Calculated properties

Compound & Space group & Functional & Ba-site Vzz [×10²¹ V/m²] & Electric field gradient asymmetry η at the barium nucleus & Absolute value of the nuclear quadrupole coupling constant of barium [MHz] & Highest NQR transition frequency for Ba [MHz] \\
\hline
Ba2EuPuO6 & P21/c & r2SCAN+U & -7.32 & 0.23 & 41.7 & 21.1 \\